Computed values

formula & symmetry & system & theory & result \\
\hline
Ti3TaRu2 & P4/mmm & Zr substituting for Ta, 1 in 4 & GGA-PBEsol & substitution energy 0.10 eV \\
Nb2Cu & P4/nmm & (001) surface, 9.0 Å film & HSE06 hybrid DFT & work function Φ 3.45 eV \\